* Ge3Bi2Te6 [Cm], neutral Te vacancy (site 2 of 6), 33-atom cell: r2SCAN+rVV10 density of states within about 0.4 eV of the Fermi level 0.321 states/eV per atom
* IrO2 [Cmmm], neutral O vacancy (site 2 of 2), under +1% of biaxial strain in the (110) plane, 24-atom cell: DFT-PBE density of states within about 0.4 eV of the Fermi level 0.491 states/eV per atom